DFT results

PBEsol run on SrRuGe3 (P6_3/mmc, No. 194), neutral missing Sr atom (v_Sr), 30 atoms/cell finished: density of electronic states g(E) within roughly 0.4 eV on either side of the Fermi level = 0.443 states/eV per atom
r²SCAN run on Ru3Rh2Co7 (P3m1, No. 156) (remark: doubtful) finished: elastic tensor component C44 = 101.6 GPa, Voigt-Reuss-Hill Poisson ratio ν_VRH = 0.292
PBEsol run on CuInHfSe4 (Imma, No. 74), neutral missing Se atom (v_Se) (next to 1 Cu, 1 Hf and 2 In), 28-atom cell, chemical potentials of the pure elements finished: defect formation energy = 2.49 eV
HSE06 run on NbNi3, (001)-oriented film, approx. thickness 14 Å, Ta instead of the outermost Nb finished: calculated energy gap = 0.00 eV
AM05 run on TiNb3CN3 (Pm-3m, No. 221), Si incorporated on the C sublattice (Si_C), 1 out of 4 finished: density of electronic states g(E) within roughly 0.4 eV on either side of the Fermi level = 0.452 states/eV per atom
rVV10 run on SnPtO4 (C2/m), sheet, 1 layer finished: calculated energy gap = 1.95 eV
LDA run on Pb7S2Se2Te3 (P-1, No. 2), neutral missing Pb atom (v_Pb) (next to 2 Se and 4 Te), 28-atom cell, chemical potentials of the pure elements (remark: doubtful: it includes the strain energy of another functional's geometry) finished: defect formation energy = 2.42 eV
r²SCAN run on V2Se3 (P-1, No. 2), (010) face, film thickness 13.2 Å (remark: not the ground state) finished: maximum local spin moment = 2.240 μB
MS1 run on Cr (Im-3m), (311) surface, 4.7 Å film (remark: doubtful: it includes the strain energy of another functional's geometry) finished: surface energy σ = 3.02 J/m^2 [experiment: Cr (bcc, Im-3m): mean surface energy = 2.32 J/m² (value for 0 K)]
r²SCAN+rVV10 run on silicon monoselenide (SiSe) (C2/m, No. 12) finished: calculated energy gap = 0.00 eV
HSE06 run on BeCdSe2 (Pmn2_1, No. 31), (100) face, film thickness 7.8 Å finished: mean nearest-neighbor separation = 2.293 Å, separation of the film's two opposite outermost atomic planes = 6.600 Å, minimum nearest-neighbour distance = 2.160 Å
r²SCAN run on Hf4PdCu (P4/mmm, No. 123), neutral missing Pd atom (v_Pd), 54 atoms/cell finished: mean outward relaxation of the nearest neighbours around the defect = -0.021 Å, largest displacement of a host atom = 0.039 Å
PET-OMat-S+D3(BJ) (machine-learned potential) run on Hg3Zn4S7 (I-4m2, No. 119), Cl incorporated on the S sublattice (Cl_S) (site 2 of 4), 1 out of 14 finished: ΔE_sub = 0.08 eV
SG4 run on Mg2Ru2Sn (P4/mbm, No. 127) finished: density of electronic states g(E) within roughly 0.2 eV on either side of the Fermi level = 0.914 states/eV per atom
PET-MAD-S 1.6 (machine-learned potential) run on HfMoS2TeSe (Imm2) finished: bulk modulus K = 45 GPa
LDA run on KInBr3 (P-3, No. 147), Ga incorporated on the In sublattice (Ga_In) (site 2 of 2), 1 out of 8 (remark: doubtful: it includes the strain energy of another functional's geometry) finished: ΔE_sub = 0.06 eV
r²SCAN run on Ba2GaSn6 (Fm-3m, No. 225), Ge incorporated on the Ga sublattice (Ge_Ga), 1 out of 4 finished: density of electronic states g(E) within roughly 0.4 eV on either side of the Fermi level = 0.473 states/eV per atom
r²SCAN run on Pt3Cu (Cmmm, No. 65) finished: lattice parameter a = 5.445 Å, unit-cell edge length b = 7.734 Å, lattice parameter c = 2.747 Å
r²SCAN run on Ba2Ag3InAl4 (P-4m2, No. 115), neutral missing Ba atom (v_Ba), 30 atoms/cell finished: density of electronic states g(E) within roughly 0.4 eV on either side of the Fermi level = 0.521 states/eV per atom
HSE12s run on La2GaAl5 (Amm2, No. 38) finished: density of electronic states g(E) within roughly 0.4 eV on either side of the Fermi level = 0.287 states/eV per atom
HSE06 run on InSn2 (I4/mmm, No. 139), (001) face, film thickness 22.1 Å (remark: doubtful: it includes the strain energy of another functional's geometry) finished: surface energy σ = 0.40 J/m^2
PBEsol run on Ba2SrFe3O9 (P-3m1, No. 164) finished: magnetic moment per atom = 0.70 μ_B/atom
HSE06 run on Zr3Co2In3 (P31m), neutral Co vacancy, 24-atom cell, from the pure elements (remark: doubtful: it includes the strain energy of another functional's geometry) finished: defect formation energy = 0.67 eV
HISS run on Na2Nb2Se3S (P3m1), (11-20) surface, 5.2 Å film (remark: doubtful: it includes the strain energy of another functional's geometry) finished: surface energy σ = 0.87 J/m^2